Formula & Symmetry & Method & Remark & Result \\
\hline
intermetallic CaYGa$_3$ & Cmcm, #63 & r2SCAN meta-GGA & - & average atomic basin volume of calcium from Bader analysis 14.9 Å³; average atomic basin volume of yttrium from Bader analysis 18.3 Å³; average atomic basin volume of gallium from Bader analysis 27.7 Å³ \\
intermetallic Zr$_2$Zn & I4/mmm, #139 & r2SCAN meta-GGA & - & λ$_{dip}$ (reflectance) 490 nm; reflectivity at the dip 52 % \\
erbium ytterbium selenide Er$_2$YbSe$_4$ & Pnma, #62 & r²SCAN+rVV10 & - & density of states at the Fermi level with spin-orbit coupling 0.68 per eV per atom \\
CsAu2UI8 & C2/m & r²SCAN+rVV10 & - & 5p orbital population per Cs atom (occupied states) 6.0; centre of gravity of the occupied Cs 5p states with respect to the top of the valence band -7.70 eV; 5d orbital population per Au atom (occupied states) 9.7; centre of gravity of the occupied Au 5d states with respect to the top of the valence band -2.61 eV; 6d orbital population per U atom (occupied states) 2.7; 5f orbital population per U atom (occupied states) 2.9 \\
calcium magnesium nickel germanide Ca$_2$MgNi$_4$Ge$_3$ & P$\bar{4}$m2, #115 & r2SCAN meta-GGA & - & imaginary part of the interband dielectric function at 0.5 eV 74; imaginary part of the interband dielectric function at 0.75 eV 40; imaginary part of the interband dielectric function at 1 eV 28; imaginary part of the interband dielectric function at 1.25 eV 20; imaginary part of the interband dielectric function at 1.5 eV 16; imaginary part of the interband dielectric function at 2 eV 12 \\
bismuth gold sulfide BiAuS$_2$ & P1, #1 & HSE06 hybrid DFT & - & calculated minimum direct band gap 1.43 eV; calculated electronic band gap E$_g$ with SOC included 0.81 eV; calculated lowest direct energy gap with spin–orbit effects 1.05 eV \\
Ba3SrIr2O9 & P-3m1 & r2SCAN meta-GGA & - & V/N 14.7 A^3/atom \\
CaHfZnSb3 & P21/m & r²SCAN+rVV10 & - & Fermi-level density of states 0.25 per eV per atom \\
magnesium hafnium niobium nitride MgHf$_2$Nb$_3$N$_6$ & C2/m, #12 & r2SCAN meta-GGA & - & abs(C$_Q$) for Hf 231 MHz; highest Hf NQR frequency 45.4 MHz \\
intermetallic Mg$_2$Pd$_9$Ag & P4/mmm, #123 & r2SCAN meta-GGA & - & V/N 15.2 A^3/atom \\
Ru2Re(NH3)10Cl10 & C2/m & r²SCAN+rVV10 & - & slope of E$_g$ versus pressure -3.9 meV/GPa; calculated derivative of the band gap with respect to ln V 0.08 eV; calculated hydrostatic deformation potential of the lowest direct gap (dE/d ln V) 0.06 eV; fractional change in magnetic moment per fractional change in volume 0.07; bulk modulus under hydrostatic loading 20.0 GPa \\
silver bismuth cobalt fluoride AgBiCo$_2$F$_8$ & Cmmm, #65 & r²SCAN+U & - & 3d orbital population per Co atom (occupied states) 7.1; centre of gravity of the occupied Co 3d states with respect to the top of the valence band -2.78 eV; 2p orbital population per F atom (occupied states) 5.7; centre of gravity of the occupied F 2p states with respect to the top of the valence band -4.49 eV \\
La$_4$SnPTe$_2$ & P2/m, #10 & r²SCAN+rVV10 & - & free-carrier plasma frequency 2.99 eV; rms electron group velocity at E$_F$ 5.94 ×10⁵ m/s; ρλ 32.8 ×10⁻¹⁶ Ω m²; ħω_p,min 2.84 eV; ω$_p$,max 3.07 eV; product of resistivity and electron mean free path along the most favourable axis 31.0 ×10⁻¹⁶ Ω m² \\
La$_8$GeBi$_3$Te$_4$ & R$\bar{3}$m, #166 & r²SCAN+rVV10 & metallic, and in good metals electrons carry most of the heat & ratio of bulk to shear moduli (K/G) 1.81; longitudinal speed of sound 3.76 km/s; transverse speed of sound 2.12 km/s; average acoustic velocity 2.36 km/s; characteristic Debye temperature Θ 216 K; κ$_{min}$ 0.42 W/m·K \\
strontium selenide SrSe$_3$ & Aea2, #41 & r²SCAN+rVV10 & - & V/N 28.3 A^3/atom \\
KBaPuO4 & I4mm & r²SCAN+U & - & V/N 18.0 A^3/atom \\